Calculated properties

monoclinic (P21/c) Hf0.5Zr0.5O2 with Te on 6.25% of the cation sites (stress-free, one quasi-random Hf15Zr15Te2O64 cell) was studied in r2SCAN+rVV10 (remark: not checked against measurements), where its min(apc, bpc, cpc) equals 5.135 Å, its bpc (apc ≤ bpc ≤ cpc) equals 5.207 Å and its largest pseudocubic lattice parameter equals 5.317 Å.

Within DFT-PBEsol, Ge-doped monoclinic Hf0.5Zr0.5O2 (P21/c) with 25% of cation sites substituted (unstressed, disorder represented by a single Hf12Zr12Ge8O64 quasirandom cell) (remark: not checked against measurements; the monoclinic phase is strongly distorted) is found to have a min(apc, bpc, cpc) of 5.016 Å, a bpc (apc ≤ bpc ≤ cpc) of 5.024 Å and a largest pseudocubic lattice parameter of 5.348 Å.

Al-doped monoclinic HfO2 (P21/c) with Al on 12.5% of cation sites and charge-compensating vacancies on 3.12% of O sites (epitaxially strained to the (111) plane of the polar phase at -2% biaxial strain, in its own lowest-energy orientation, single Hf28Al4O62 SQS) was studied in DFT-PBEsol (remark: not checked against measurements), where its min(apc, bpc, cpc) equals 5.017 Å, its bpc (apc ≤ bpc ≤ cpc) equals 5.085 Å and its largest pseudocubic lattice parameter equals 5.304 Å.

Within DFT-r2SCAN, Ca+Ta co-substituted ZrO2 with the tetragonal P42/nmc structure (cation-site fractions: 3.12% Ca, 6.25% Ta) (unstressed, disorder represented by a single Zr29Ta2CaO64 quasirandom cell) (remark: not checked against measurements) is found to have a min(apc, bpc, cpc) of 5.090 Å, a bpc (apc ≤ bpc ≤ cpc) of 5.098 Å and a largest pseudocubic lattice parameter of 5.230 Å.

cerium-doped tetragonal-phase HfO2 (P42/nmc), doping level 6.25% of cation sites (epitaxially strained to the (111) plane of the polar phase at 0% biaxial strain, in its own lowest-energy orientation, single Hf30Ce2O64 SQS) was studied in DFT-PBEsol (remark: not checked against measurements), where its min(apc, bpc, cpc) equals 5.065 Å, its bpc (apc ≤ bpc ≤ cpc) equals 5.071 Å and its largest pseudocubic lattice parameter equals 5.191 Å.

Within r2SCAN+rVV10, monoclinic (P21/c) ZrO2 with Al on 12.5% of the cation sites, Ge on 6.25% of the cation sites and compensating vacancies on 3.12% of the O sites (stress-free, one quasi-random Zr26Al4Ge2O62 cell) (remark: not checked against measurements) is found to have a min(apc, bpc, cpc) of 5.099 Å, a bpc (apc ≤ bpc ≤ cpc) of 5.111 Å and a largest pseudocubic lattice parameter of 5.301 Å.

m-phase HfO2 with P21/c symmetry (in-plane lattice fixed to the polar phase's (001) plane at -2% biaxial strain, most stable orientation of this phase) was studied in r2SCAN+rVV10 (remark: not checked against measurements), where its min(apc, bpc, cpc) equals 4.918 Å, its bpc (apc ≤ bpc ≤ cpc) equals 5.126 Å and its largest pseudocubic lattice parameter equals 5.330 Å.

Within DFT-r2SCAN, tetragonal (P42/nmc) HfO2 with In on 6.25% of the cation sites and compensating vacancies on 1.56% of the O sites (clamped to the polar phase's (111) plane at -2% biaxial strain, in its own lowest orientation, one quasi-random Hf30In2O63 cell) (remark: not checked against measurements; the tetragonal cell is distorted, and is tetragonal only on average) is found to have a min(apc, bpc, cpc) of 5.125 Å, a bpc (apc ≤ bpc ≤ cpc) of 5.129 Å and a largest pseudocubic lattice parameter of 5.284 Å.

Within DFT-HSE06, t-Hf0.5Zr0.5O2:Lu (P42/nmc) with 12.5% Lu on the cation sublattice and 3.12% charge-compensating V_O on the O sublattice (unstressed, disorder represented by a single Hf14Zr14Lu4O62 quasirandom cell) (remark: not checked against measurements) is found to have a min(apc, bpc, cpc) of 5.103 Å, a bpc (apc ≤ bpc ≤ cpc) of 5.118 Å and a largest pseudocubic lattice parameter of 5.128 Å.

In+Ta co-substituted HfO2 with the tetragonal P42/nmc structure (cation-site fractions: 3.12% In, 3.12% Ta) (unstressed, disorder represented by a single Hf30InTaO64 quasirandom cell) was studied in DFT-HSE06 (remark: not checked against measurements; the tetragonal cell is distorted, and is tetragonal only on average), where its min(apc, bpc, cpc) equals 5.066 Å, its bpc (apc ≤ bpc ≤ cpc) equals 5.093 Å and its largest pseudocubic lattice parameter equals 5.193 Å.

tetragonal (P42/nmc) Hf0.5Zr0.5O2 with Ba on 3.12% of the cation sites and compensating vacancies on 1.56% of the O sites (clamped to the polar phase's (111) plane at 0% biaxial strain, in its own lowest orientation, one quasi-random Zr16Hf15BaO63 cell) was studied in DFT-PBEsol (remark: not checked against measurements; the tetragonal cell is distorted, and is tetragonal only on average), where its min(apc, bpc, cpc) equals 5.100 Å, its bpc (apc ≤ bpc ≤ cpc) equals 5.126 Å and its largest pseudocubic lattice parameter equals 5.144 Å.

Within DFT-HSE06, ZrO2 in the monoclinic P21/c phase with cation-site fractions of 6.25% Y and 6.25% Sc and a compensating O-site vacancy fraction of 3.12% (unstressed, disorder represented by a single Zr28Y2Sc2O62 quasirandom cell) (remark: not checked against measurements) is found to have a min(apc, bpc, cpc) of 5.180 Å, a bpc (apc ≤ bpc ≤ cpc) of 5.199 Å and a largest pseudocubic lattice parameter of 5.324 Å.

polar o-HfO2 with 3.12% of the cations replaced by Mg and 1.56% of the O sites left vacant as compensation (epitaxially strained to the (001) plane of the polar phase at -2% biaxial strain, in its own lowest-energy orientation, single Hf31MgO63 SQS) was studied in DFT-PBEsol (remark: not checked against measurements), where its min(apc, bpc, cpc) equals 4.915 Å, its bpc (apc ≤ bpc ≤ cpc) equals 5.116 Å and its largest pseudocubic lattice parameter equals 5.243 Å.

t-ZrO2:Er (P42/nmc) with 6.25% Er on the cation sublattice and 1.56% charge-compensating V_O on the O sublattice (epitaxially strained to the (111) plane of the polar phase at 0% biaxial strain, in its own lowest-energy orientation, single Zr30Er2O63 SQS) was studied in DFT-PBEsol (remark: not checked against measurements), where its min(apc, bpc, cpc) equals 5.081 Å, its bpc (apc ≤ bpc ≤ cpc) equals 5.091 Å and its largest pseudocubic lattice parameter equals 5.180 Å.

Si-substituted Pca2₁ HfO2, 6.25% of cation sites (epitaxially strained to the (111) plane of the polar phase at 0% biaxial strain, in its own lowest-energy orientation, single Hf30Si2O64 SQS) was studied in DFT-r2SCAN (remark: not checked against measurements), where its min(apc, bpc, cpc) equals 4.991 Å, its bpc (apc ≤ bpc ≤ cpc) equals 5.025 Å and its largest pseudocubic lattice parameter equals 5.309 Å.

Within DFT-PBEsol, carbon-doped HfO2, antipolar orthorhombic phase (Pbca), dopant concentration 6.25% of cation sites (unstressed, disorder represented by a single Hf30C2O64 quasirandom cell) (remark: not checked against measurements) is found to have a min(apc, bpc, cpc) of 5.008 Å, a bpc (apc ≤ bpc ≤ cpc) of 5.055 Å and a largest pseudocubic lattice parameter of 5.207 Å.